First-principles data

compound  symmetry  theory  result
monoclinic MnPtSbO$_{6}$  #7  r2SCAN+U  magnetic moment on the manganese atom 3.34 μ_B; magnetic moment on the platinum atom 0.04 μ_B
RbNaUBr6  P-31c  r2SCAN+U  magnetic moment on the uranium atom 1.97 μ_B
tetragonal Y$_{5}$GaSi$_{2}$  #140  r²SCAN  magnetic moment on the gallium atom 0.03 μ_B
monoclinic CeBePuN$_{3}$  #11  r²SCAN  magnetic moment on the cerium atom 0.64 μ_B; magnetic moment on the plutonium atom 3.81 μ_B
trigonal RbBaPuBr$_{6}$  #163  r2SCAN+U  magnetic moment on the plutonium atom 4.81 μ_B
CsCaMn2Br8  P-3  r2SCAN+U+rVV10  magnetic moment on the manganese atom 4.28 μ_B
Ba3SnN  P63/mmc  r2SCAN+rVV10  magnetic moment on the tin atom 0.38 μ_B; magnetic moment on the nitrogen atom 0.08 μ_B
triclinic TlPuSn$_{2}$Br$_{8}$  #2  r2SCAN+U  magnetic moment on the plutonium atom 4.82 μ_B
trigonal RbMnRuCl$_{6}$  #149  r2SCAN+U+rVV10  magnetic moment on the manganese atom 4.47 μ_B; magnetic moment on the ruthenium atom -0.72 μ_B
cubic Cu$_{3}$Ru$_{4}$O$_{12}$  #204  r2SCAN+U  magnetic moment on the copper atom -0.52 μ_B; magnetic moment on the ruthenium atom 1.22 μ_B; magnetic moment on the oxygen atom 0.16 μ_B
pyrochlore Lu$_{2}$Mn$_{2}$O$_{7}$  -  r2SCAN+U  magnetic moment on the manganese atom 2.69 μ_B
monoclinic CsNa$_{2}$MoF$_{6}$  #14  r2SCAN+U  magnetic moment on the molybdenum atom 1.73 μ_B
cubic Co$_{3}$Pd  #221  r²SCAN  magnetic moment on the cobalt atom 2.08 μ_B; magnetic moment on the palladium atom 0.25 μ_B
orthorhombic CrFeAl$_{12}$  #38  r²SCAN  magnetic moment on the chromium atom 1.12 μ_B; magnetic moment on the iron atom -0.70 μ_B
tetragonal Rb$_{4}$NpF$_{10}$  #87  r2SCAN+U  magnetic moment on the neptunium atom 1.29 μ_B
monoclinic Rb$_{2}$NaNpO$_{4}$  #10  r2SCAN+U  magnetic moment on the neptunium atom 1.75 μ_B
CuNiCrO4  Imma  r2SCAN+U  magnetic moment on the copper atom -0.63 μ_B; magnetic moment on the nickel atom 1.38 μ_B; magnetic moment on the chromium atom 2.18 μ_B
rhombohedral NiIr$_{4}$  #166  r²SCAN  magnetic moment on the nickel atom 0.69 μ_B
rhombohedral PuCm$_{6}$O$_{12}$  #148  r2SCAN+U  magnetic moment on the plutonium atom 2.94 μ_B; Cm local moment m$_{Cm}$ 6.24 μ_B
tetragonal Sr$_{2}$Cu$_{3}$O$_{4}$I$_{2}$  #139  r2SCAN+U  magnetic moment on the oxygen atom 0.08 μ_B
rhombohedral Rb$_{4}$LiNp$_{3}$S$_{8}$  #166  r2SCAN+rVV10  magnetic moment on the neptunium atom 3.20 μ_B
monoclinic Mn$_{3}$CoAs$_{4}$  #10  r²SCAN  magnetic moment on the cobalt atom 1.19 μ_B
tetragonal Tl$_{2}$PbNpF$_{8}$  #119  r2SCAN+U  magnetic moment on the neptunium atom 2.66 μ_B
orthorhombic Sc$_{4}$Sn  #74  r²SCAN  magnetic moment on the tin atom -0.09 μ_B